Calculated properties

RbBiTe2 (space group R-3m) / perturbation theory (r2SCAN) / ε∞ used in AMSET 10.0